Computed values

| compound | space group | theory | remark | E_f [eV atom⁻¹] |
|---|---|---|---|---|
| trigonal HfSTe | P3m1 | MACE-MPA-0 (machine-learned potential) | doubtful: it includes the strain energy of another functional's geometry | -1.19 |